Q: What does PET-OMat-S (machine-learned potential) give for Fe (I4/mmm) (-1.2% biaxial strain parallel to (110)) (remark: doubtful)?
A: The max. Γ phonon freq. (computed cell) is 281.5 cm⁻¹, the E_strained − E_unstrained is 1.770 meV/atom and the average of the two in-plane principal stresses (tension taken as positive) is -2.568 GPa.

Task: estimate the LDA result for CdO (Fm-3m).
Answer: max. Γ phonon freq. (computed cell) 435.9 cm⁻¹

Task: estimate the SevenNet-l3i5+D3(BJ) (machine-learned potential) result for Sr2HfSnO6 (P4/mcc).
Answer: max. Γ phonon freq. (computed cell) 795.7 cm⁻¹ and energy relative to the ordered I4/m structure 4.346 meV/atom

Q: What does PBE give for NaCrO2 (C2/m)?
A: The max. Γ phonon freq. (computed cell) is 542.4 cm⁻¹ and the largest atomic spin magnetic moment is 2.354 μB.

Q: What does MACE-MPA-0 (machine-learned potential) give for TlGaTeSe (Amm2)?
A: The max. Γ phonon freq. (computed cell) is 230.4 cm⁻¹ and the energy relative to the ordered Ima2 structure is -0.319 meV/atom.

Q: What does PET-OMat-S (machine-learned potential) give for NiS (F-43m)?
A: The max. Γ phonon freq. (computed cell) is 334.1 cm⁻¹.

Task: estimate the PET-OMat-S (machine-learned potential) result for CaPdCoSb2 (P-4m2).
Answer: max. Γ phonon freq. (computed cell) 205.6 cm⁻¹

Task: estimate the r²SCAN result for TiSiO4 (F-43m).
Answer: max. Γ phonon freq. (computed cell) 1161 cm⁻¹

Q: What does PET-OMat-S (machine-learned potential) give for MnZnS2 (Cm) (+1% biaxial strain parallel to (001))?
A: The max. Γ phonon freq. (computed cell) is 305.4 cm⁻¹, the E_strained − E_unstrained is 1.531 meV/atom and the average of the two in-plane principal stresses (tension taken as positive) is 1.153 GPa.

Task: estimate the MACE-MPA-0 (machine-learned potential) result for CaPbHfTiO6 (P-421m).
Answer: max. Γ phonon freq. (computed cell) 794.8 cm⁻¹ and energy relative to the ordered I-4 structure 0.274 meV/atom

Task: estimate the MACE-MPA-0 (machine-learned potential) result for SrPbHf2O6 (P42/mcm).
Answer: max. Γ phonon freq. (computed cell) 775.3 cm⁻¹ and energy relative to the ordered I-42m structure 6.271 meV/atom

Q: What does optB88-vdW give for SnS (Imm2) (under biaxial strain of +2.4% in the (010) plane, other dimensions fixed) (remark: doubtful)?
A: The max. Γ phonon freq. (computed cell) is 106.3 cm⁻¹, the E_strained − E_unstrained is 9.883 meV/atom and the average of the two in-plane principal stresses (tension taken as positive) is 2.275 GPa.

Task: estimate the MACE-MPA-0 (machine-learned potential) result for K3RbSeTe4 (Imm2).
Answer: max. Γ phonon freq. (computed cell) 148.5 cm⁻¹ and energy relative to the ordered R3m structure -1.312 meV/atom

Q: What does PBEsol give for Sc2O3 (C2/m) (in the In2O3 lattice)?
A: The max. Γ phonon freq. (computed cell) is 595.8 cm⁻¹.

Task: estimate the PBEsol result for Sn (Pm-3m).
Answer: max. Γ phonon freq. (computed cell) 119.0 cm⁻¹

Q: What does PBEsol give for ZrSiC2 (P3m1) (38% unlike-species pairs, P3m1 ordering)?
A: The max. Γ phonon freq. (computed cell) is 836.8 cm⁻¹ and the energy relative to the ordered P63mc structure is -38.93 meV/atom.